An O atom (bonded to 3 In and 1 Zn; 2.72 Å from the defect) at an O vacancy holding one H (charge +1; as H on metal; the missing O was bonded to 2 In and 2 Zn; nearest metals Zn at 2.0 Å, Zn at 2.0 Å, In at 2.1 Å, Zn at 3.2 Å and Ga at 3.3 Å) in a-InGaZnO4 model prepared by cooling at 270 K/ps was studied in LAK on r2SCAN geometries (remark: such values missed their lab check; a learned potential made the glass; includes a lasting rearrangement of the glass), where its electric quadrupole coupling constant C_Q of the O-17 nucleus equals -3.04 MHz.